Computed values

## low-cristobalite SiO2(101) (single-silanol coverage: 4.9 nm⁻²), band of the O-H stretch of weakly hydrogen-bonded OH bonded to Si (the lower in wavenumber of 2 such; one mode per cell) at the reacting site before the step O-HfCl3* + glycol → O-HfCl2(OCH2CH2OH)* + HCl (earlier: HfCl4 binds at O-H and loses Cl as HCl), simulation cell of 1.6 nm²
rev-vdW-DF2 results
remark: not checked against measurements
infrared intensity (per cell, field normal to the surface): 13 km/mol

## (0001)-oriented β-Si3N4 with 6.0 NH2 and 6.0 NH surface species per nm², band of the wag of NH2 bonded to two Si (one mode per cell) at the reacting site before the step N-MoF5* + NH3 → N-MoF4(NH2)* + HF (earlier: MoF6 binds at N-H and loses F as HF; one surface proton had also moved), simulation cell of 1.5 nm²
GGA-PBEsol results
remark: not checked against measurements
infrared intensity (per cell, field normal to the surface): 12 km/mol

## NH2/H-terminated Si(100)-(2×1) (one of each per dimer, all NH2 on the same side of the dimer row), band of the rock of NH2 bonded to Si (2 modes per cell) at the reacting site after the step N-H* + SiMe3(NMe2) → N-SiMe3* + HNMe2, simulation cell of 1.2 nm²
GGA-PBEsol results
remark: not checked against measurements; the product may have lower forms; rough, from few k-points
infrared intensity (per cell, summed over both in-plane directions): 100 km/mol

## α-Al2O3(0001) (hydroxylated, bridging OH: 15.3 nm⁻²), band of the bend of CH bonded to two C (the 7th highest in wavenumber of 9 such; one mode per cell) at the reacting site after the step O-H* + SiPh(OMe)3 → O-SiPh(OMe)2* + MeOH, simulation cell of 1.4 nm²
GGA-PBEsol results
remark: not checked against measurements; the product may have lower forms; rough, from few k-points
infrared intensity (per cell, summed over both in-plane directions): 41 km/mol